DFT results

According to RPBE, diffusion of the Co self-interstitial along the coincidence interface of B20 CoSi(001) with N-terminated TiN(111) (matched at 6:15 surface cells, rotated by 0°, TiN strained by 1.5% and -2.4%) (remark: the same calculation in r2SCAN missed its lab check; an idealized interface; a path might leave an antisite behind; not relaxed in its magnetic state; may depend on the cell's width; the interface was relaxed in a higher electronic state) has a migration activation energy E_a,m parallel to [100] of 2.07 eV, a migration activation energy E_a,m parallel to [010] of 2.07 eV, a lowest activation energy for migration along the boundary minus that in the bulk of 0.85 eV and a migration barrier in the easiest direction minus the bulk's, plus the segregation energy of -3.48 eV.
At the GGA-PBEsol level, V_Y on the Si/Y-terminated (001) surface of CrB-type YSi (ideal cut) (remark: the same calculation in r2SCAN missed its lab check on pure metals' adatoms; this ideal face wouldn't be stable in equilibrium) shows a barrier height for migration along the [100] direction of 1.72 eV and an E_a of diffusion ∥ [100], formation energy included, stoichiometric crystal at 300 °C of 2.84 eV.
According to RPBE, diffusion of the Si vacancy along the (103)[010] symmetric tilt grain boundary in C11b MoSi2 (remark: not checked against measurements) has a migration activation energy E_a,m parallel to [010] of 0.98 eV, a migration activation energy E_a,m parallel to [-301] of 1.61 eV, a lowest activation energy for migration along the boundary minus that in the bulk of 0.45 eV and a migration barrier in the easiest direction minus the bulk's, plus the segregation energy of -1.33 eV.
At the HSE06 on r²SCAN geometries level, Cu diffusion via vacancies in tantalum(III) nitride [P-6m2] (on N's site, paired with a vacancy of N) (remark: not checked against measurements; a hybrid on so coarse a k-mesh is unreliable in a metal; activation energies built on it missed their lab check) shows a migration barrier within the (001) plane of 3.48 eV.
According to r²SCAN, diffusion of the interstitial N along the Σ3 (111)[1-10] symmetric tilt grain boundary in CsCl-type RhAl (remark: not checked against measurements) has a migration activation energy E_a,m parallel to [1-10] of 0.54 eV, a migration activation energy E_a,m parallel to [11-2] of 0.54 eV, a lowest activation energy for migration along the boundary minus that in the bulk of 0.31 eV and a migration barrier in the easiest direction minus the bulk's, plus the segregation energy of -0.98 eV.
According to r²SCAN, vacancy-assisted diffusion of substitutional F on O sites in theta-aluminium oxide (path: the lowest for long-range travel along one line, charge +3) (remark: the pair may not be bound; not checked against measurements) has a migration barrier of 1.82 eV.
According to HSE06 on r²SCAN geometries, Si diffusion via vacancies in tantalum(IV) carbide [Fm-3m] (on Ta's site, paired with a vacancy of Ta) (remark: not checked against measurements; a saddle isn't fully relaxed; a hybrid on so coarse a k-mesh is unreliable in a metal; activation energies built on it missed their lab check) has a migration barrier in all three dimensions of 4.49 eV.
At the r²SCAN level, Li migration by the vacancy mechanism in Ru [P63/mmc] (on Ru's site, paired with a vacancy of Ru) (remark: not checked against measurements) shows a migration barrier in all three dimensions of 1.94 eV, an E_saddle,max (solute hops) − E_min (solute–vacancy pair) of 0.61 eV and a solute–vacancy binding energy (positive = attractive) of 0.20 eV.
At the RPBE on r²SCAN geometries level, In diffusion via vacancies in tungsten silicide [I4/mmm] (on Si's site, paired with a vacancy of Si) (remark: not checked against measurements; activation energies built on it missed their lab check) shows a migration barrier within the (001) plane of 0.84 eV, an upper bound on the migration barrier for three-dimensional diffusion of 1.61 eV and an E_saddle,max (solute hops) − E_min (solute–vacancy pair) of 0.45 eV.
At the r²SCAN level, the Os vacancy (VOs) in Os2Al3 [I4/mmm] (remark: this method missed its lab check on diffusion in compounds; a lower path may exist; uses lower magnetic states in which it wasn't relaxed) shows a basal-plane migration energy of 2.53 eV and a basal-plane diffusion activation energy Q, E_f + E_m, stoichiometric composition at 300 °C of 4.39 eV.
According to r²SCAN, In_i diffusion in β-trisilicon tetranitride (path: the lowest for long-range travel along one line, charge +1) (remark: not checked against measurements) has a migration barrier of 0.05 eV, a migration volume (positive if pressure raises the barrier) of 0.0 Å³, a strain derivative of the migration barrier for biaxial strain in the (001) plane (tensile positive) of -5 meV/% and a strain coefficient of the migration energy under uniaxial tension along [100] of -2 meV/%.
According to GGA-PBEsol, an adsorbed Si atom on Si-terminated NiSi(011) (MnP structure) (ideal cut, lowest-energy termination) (remark: the same calculation in r2SCAN missed its lab check on pure metals' adatoms) has a barrier height for migration along the [100] direction of 0.79 eV and a migration barrier across [100] of 0.26 eV.
According to HSE06, vacancy-assisted diffusion of substitutional Sn on Zr sites in monoclinic zirconium oxide (path: the lowest for long-range travel along one line, charge -4) (remark: not checked against measurements) has a migration barrier of 2.40 eV.
At the r²SCAN level, Co_i diffusion in tungsten monocarbide [P-6m2] (remark: not checked against measurements) shows a migration barrier within the (001) plane of 3.38 eV, an upper bound on the migration barrier for three-dimensional diffusion of 5.26 eV and a formation energy of the highest transition state for Co migration, referenced to bulk Co of 9.14 eV.
At the GGA-PBEsol level, a surface vacancy in fcc Ir(210) (in a larger cell of 180 sites, ideal cut) (remark: the same calculation in r2SCAN missed its lab check on pure metals' adatoms; this ideal face wouldn't be stable in equilibrium) shows a barrier height for migration along the [001] direction of 1.58 eV and a migration barrier across [001] of 1.58 eV.
At the r²SCAN level, Ti_i diffusion in wurtzite gallium mononitride (path: the lowest for long-range travel within one plane, charge +3) (remark: not checked against measurements) shows a migration barrier of 1.90 eV and a migration volume (positive if pressure raises the barrier) of 4.1 Å³.
At the optB86b-vdW on r²SCAN geometries level, Sn_i diffusion in cobalt disilicide [Fm-3m] (remark: not checked against measurements) shows a migration barrier in all three dimensions of 2.52 eV and a formation energy of the highest transition state for Sn migration, referenced to bulk Sn of 5.65 eV.
At the RPBE level, diffusion of the Al vacancy along the coincidence interface of NiAl(110) with Ru(0001) (matched at 8:15 surface cells, rotated by 30°, Ru strained by -0.2% and -2.2%) (remark: the same calculation in r2SCAN missed its lab check; an idealized interface) shows a migration activation energy E_a,m parallel to [001] of 1.39 eV, a migration activation energy E_a,m parallel to [1-10] of 1.58 eV, a lowest activation energy for migration along the boundary minus that in the bulk of -0.26 eV and a migration barrier in the easiest direction minus the bulk's, plus the segregation energy of -0.64 eV.
At the GGA-PBEsol level, As migration by the interstitial mechanism in CaF2 [Fm-3m] (path: the lowest for long-range travel within one plane, charge -1) (remark: not checked against measurements) shows a migration barrier of 0.15 eV.
At the r²SCAN level, Au_i diffusion in zinc-blende carborundum (path: the lowest for long-range travel, charge +1) (remark: not checked against measurements) shows a migration barrier of 1.74 eV, a migration volume (positive if pressure raises the barrier) of 2.1 Å³, a strain derivative of the migration barrier for biaxial strain in the (001) plane (tensile positive), minimum over orientations of -66 meV/%, a dE_m/dε for in-plane biaxial strain, (001) plane (ε > 0 in tension, max. over orientations) of -27 meV/%, a (∂E_m/∂ε)_min over orientations, uniaxial stress along [110], tension positive of -161 meV/% and a maximum strain derivative of the migration barrier over orientations, uniaxial stress along [110] (tensile strain positive) of 91 meV/%.
According to PBEsol on r²SCAN geometries, Zn diffusion via vacancies in tantalum disilicide [P6222] (on Si's site, paired with a vacancy of Si) (remark: not checked against measurements; activation energies built on it missed their lab check) has a migration barrier within the (001) plane of 0.81 eV, an upper bound on the migration barrier for three-dimensional diffusion of 0.89 eV and an E_saddle,max (solute hops) − E_min (solute–vacancy pair) of 0.81 eV.
At the RPBE+D4 level, diffusion of the Si self-interstitial along the coincidence interface of tetragonal MoSi2(110) with two sheets of graphene (matched at 4:13 surface cells, rotated by 13.9°, graphene strained by 2.1% and 1.8%) (remark: the same calculation in r2SCAN missed its lab check; an idealized interface; its dispersion energy is unsure) shows a migration activation energy E_a,m parallel to [-111] of 1.06 eV, a migration barrier in the plane, perpendicular to [-111] of 1.06 eV, a lowest activation energy for migration along the boundary minus that in the bulk of 0.60 eV and a migration barrier in the easiest direction minus the bulk's, plus the segregation energy of -3.91 eV.
According to HSE06, Br_i diffusion in zinc-blende SiGe (an ordered alloy, path: the lowest for long-range travel, charge +1) (remark: an unconfirmed saddle; not checked against measurements) has a migration barrier of 1.77 eV.
According to RPBE, an Al interstitial (Al_i) in Al8Mo3 [C2/m] (cell with β = 101°) (remark: the same calculation in r2SCAN missed its lab check on diffusion in compounds; the path runs obliquely to this direction) has an E_m along c of 1.21 eV and an activation energy for diffusion along c (formation + migration), stoichiometric crystal at 300 °C of 4.86 eV.
According to r²SCAN, Pd migration by the interstitial mechanism in α-quartz SiO2 [P3221] (path: the lowest for long-range travel along one line, charge 0) (remark: not checked against measurements) has a migration barrier of 0.06 eV.
According to RPBE, diffusion of the Ti vacancy along the Σ5 (310)[001] symmetric tilt grain boundary in rock-salt TiN (remark: not checked against measurements) has a migration activation energy E_a,m parallel to [001] of 2.73 eV, a migration activation energy E_a,m parallel to [1-30] of 2.11 eV, a lowest activation energy for migration along the boundary minus that in the bulk of -1.43 eV and a migration barrier in the easiest direction minus the bulk's, plus the segregation energy of -1.71 eV.
At the GGA-PBEsol level, the Lu vacancy (VLu) in Al3Lu [Pm-3m] (remark: the same calculation in r2SCAN missed its lab check on diffusion in compounds; a lower path may exist) shows a migration barrier of 3.61 eV and an E_a of diffusion including the defect formation energy, stoichiometric compound at 300 °C of 4.96 eV.
At the r²SCAN level, B_i diffusion in carbon [Fd-3m] (path: the lowest for long-range travel, charge +1) shows a migration barrier of 0.78 eV.
According to GGA-PBEsol, the Si vacancy (VSi) in dipalladium silicide [P-62m] (remark: the same calculation in r2SCAN missed its lab check on diffusion in compounds; a lower path may exist; the crystal distorts easily, so it may depend on the cell) has a basal-plane migration energy of 2.13 eV and a basal-plane diffusion activation energy Q, E_f + E_m, stoichiometric composition at 300 °C of 3.88 eV.
According to HSE06, B migration by the interstitial mechanism in HfZrO4 [Pc] (an ordered alloy, path: the lowest for long-range travel along one line, charge -1) (remark: not checked against measurements) has a migration barrier of 1.55 eV.
According to PBEsol on r²SCAN geometries, La migration by the vacancy mechanism in TiSi2 [Fddd] (on Si's site, paired with a vacancy of Si, axes a < b < c) (remark: not checked against measurements; activation energies built on it missed their lab check) has a migration barrier in all three dimensions of 2.19 eV and an E_saddle,max (solute hops) − E_min (solute–vacancy pair) of 1.43 eV.
According to RPBE, diffusion of the Al vacancy along the coincidence interface of RuAl(110) with Ta-terminated WC-type TaN(0001) (matched at 6:10 surface cells, rotated by 24.7°, TaN strained by 1.6% and -0.5%) (remark: the same calculation in r2SCAN missed its lab check; an idealized interface) has a migration activation energy E_a,m parallel to [001] of 2.73 eV and a migration activation energy E_a,m parallel to [1-10] of 2.73 eV.